Q: What does SCAN give for Mg4O9Ta2 (P-3c1, #165) (17% unlike-species pairs, P-3c1 ordering) (remark: doubtful: it includes the strain energy of another functional's geometry)?
A: The energy relative to the P-3c1 order with 50% unlike pairs is 207.6 meV/atom.